* Lu2ZrO4I2 (I4/mmm): rev-vdW-DF2 E_f -2.99 eV per atom
* Al2 Cs1 F5 O1 (Imma): hybrid DFT (HSE06) mean atomic volume 13.3 Å³ per atom
* Br1 O1 Te1 Y1 (P4/nmm): r2SCAN+rVV10 solar absorptivity of a planar surface 66 %, −ε1/ε2 at 1550 nm 5.34, reflectance at 1550 nm 67 %, reflectance difference between polarizations at 1550 nm 81 points
* LiNbO2 (P63/mmc): DFT (r2SCAN) largest principal effective mass of holes 2.00 m_e, energy separation between the highest and second-highest valence bands at the VBM k-point 0.44 eV, minimum energy separation to the next conduction band for states near the CBM 0.00 eV, smallest separation ΔE_min to the next band for near-edge hole states 0.18 eV
* Bi3 La1 S6 (P21/m): r2SCAN+rVV10 wavenumber of the lowest optical phonon at the Γ point 17 cm-1, highest phonon frequency at Γ with the non-analytical term correction 309 cm-1, average frequency ω_avg of the polar lattice vibrations 55 cm-1
* Bi1 O3 Sb1 (R3m): DFT (r2SCAN) average electron effective mass 0.40 m_e
* Ba1 S2 Tl2 (R-3m): r2SCAN+rVV10 with independent particles and r2SCAN+rVV10's gap ε∞ (IPA) 7.51, spread in the absorption edge across light polarizations 0.40 eV
* Al2 Lu1 Sc1 (Fm-3m): DFT (r2SCAN) mass density 5.63 g/cm^3, signed distance to the hull of all other phases (positive above) 22 meV atom⁻¹, energy of cohesion 4.32 eV per atom, DOS(EF) 0.29 per eV per atom
* Cu1 Se2 Tl1 (P-4m2): r2SCAN+rVV10 total magnetic moment per atom 0.00 μB per atom
* Mg1 Na1 O4 Rb1 Ti1 (I-4): DFT (PBEsol) calculated bandgap 3.87 eV
* Cd1 S2 Ta1 (P63/mmc): r2SCAN+rVV10, from the optical spectrum free-carrier plasma frequency ωp 4.08 eV
* Pt1 Si1 Y1 (Pnma): r2SCAN+rVV10 mass density 9.36 g/cm^3, signed distance to the hull of all other phases (positive above) 8 meV atom⁻¹, energy of cohesion 6.38 eV per atom, DOS(EF) 0.40 per eV per atom
* La1 Pt1 Si3 (I4mm): DFT (r2SCAN) Fermi velocity 7.51 10⁵ m/s
* C2 Co1 La1 (Amm2): PBEsol with the coupling to phonons Sommerfeld constant γ 4.34 mJ/(mol K²)
* Bi2 Ru1 Ti6 (P-62m): DFT (r2SCAN) mean atomic volume 18.7 Å³ per atom
* Cr1 F4 Li1 (Cmmm): harmonic phonons (r2SCAN, with PBE+U's Born charges) min ω_opt(Γ) (r2SCAN, < 0 if imaginary) 71 cm-1, highest optical phonon frequency at the Gamma point calculated with r2SCAN without LO/TO splitting 569 cm-1, lowest cell-doubling phonon frequency (r2SCAN, negative if imaginary) 77 cm-1, largest imaginary phonon frequency (r2SCAN, given as negative, 0 if none) 0 cm-1, phonon cutoff frequency from r2SCAN 702 cm-1, ⟨ωph⟩ (r2SCAN) 331 cm-1